DFT results

At the PBEsol ΔSCF on r2SCAN+rVV10 geometries level, a surface Hf atom (bonded to 6 O, and to S of the adsorbate; 1.4 Å below the adsorbate-free surface's top heavy atom) beside intact adsorbed thiophene on clean (-111)-oriented monoclinic HfO2 surface (adsorption density 0.76 nm⁻²) (remark: its lab check passed, but had no case like this; its calibration, in a metal, may not carry over; less sure for a transition metal in a compound) shows a core-level Hf 4f7/2 binding energy (from the vacuum level of the adsorbate-free surface, calibrated to one measured line) of 21.32 eV. According to DD-r2SCAN, the point defect Mg_Al in theta-Al2O3 (6-fold O-coordinated Al site, mean distance 1.93 Å, total magnetic moment 2 μB for q = +1 and 1 μB for q = 0) has a mass-weighted displacement ΔQ between the charge states (+1/0) of 1.73 amu^½ Å and a largest displacement of an atom between the charge states (+1/0) of 0.19 Å. According to r2SCAN+rVV10, the band of the Si-O stretch of OH bonded to Al and Si (one mode per cell) at the reacting site after the step O-SiMe3* + Al2Me6 → O-Al2Me5* + SiMe4 (earlier: SiMe3(NMe2) binds at O-H and loses NMe2 as HNMe2) on Q³ α-cristobalite SiO2(101) surface (4.9 SiOH nm⁻²) (simulation cell of 1.6 nm²) (remark: such values missed their lab check in r2SCAN+rVV10; the product may have lower forms) has a harmonic wavenumber of 827 cm-1.